DFT results

We ran RPBE on the N atom occupying a grain-boundary interstice in hcp Ru, asymmetric 70° boundary, (10 -6 -4 1)/(8 -6 -2 -9) (site ranked 42 of 130 by stability with a machine-learned interatomic potential (1 = most stable), 0.99 solute atoms/nm²) (remark: not checked against measurements) and found that its segregation energy, E_seg = E(segregated) − E(most stable site in bulk Ru) is -1.07 eV.